Task: estimate the r²SCAN with semicore states result for an In atom (bonded to 4 O at 2.03 to 2.09 Å) in am-InGaZnO4 (defect-free, quenched sample 5) (remark: such values missed their lab check, which had only other elements; a learned potential made the glass).
Answer: C_Q (e²qQ/h) of ¹¹⁵In 250 MHz